{"compound": "amorphous SiO2", "system": "one HCl molecule, at one cell's lowest site, centred 3.35 Å from the nearest atom of the undisturbed glass, closest contact H to O 2.17 Å, at rest", "method": "r2SCAN+rVV10", "remark": "a learned potential made the glass", "molecular Bader charge [e]": 0.01, "molecular bond length d [angstrom]": 1.288, "largest single-atom displacement of the glass network [angstrom]": 0.06, "strain energy of the glass network [eV]": 0.02}
{"compound": "glassy Si4O5N2", "system": "one triplet O2 molecule, at one cell's lowest site, centred 2.97 Å from the nearest atom of the undisturbed glass, closest contact O to O 2.94 Å, at rest", "method": "r2SCAN+rVV10", "remark": "a learned potential made the glass; the search can miss sites where the gas takes an electron or reacts", "molecular Bader charge [e]": -0.02, "fraction of the free-molecule spin retained on the molecule": 0.99, "molecular bond length d [angstrom]": 1.225, "largest single-atom displacement of the glass network [angstrom]": 0.02, "strain energy of the glass network [eV]": 0.00}